r2SCAN on r2SCAN+rVV10 geometries gives a surface W atom (bonded to 10 W, and to 2 C of the adsorbate; level with the adsorbate-free surface's top heavy atom; one of 2 alike) beside intact adsorbed HfCp(NMe2)3 on bare W(110) (coverage 0.88 per nm²) (remark: partly dissociated, with a bond stretched by over 18%) an initial-state Bader charge of W (no core hole) of 0.28 e and an atoms-in-molecules (AIM) charge on W with the core vacancy present and its charge counted of -0.33 e.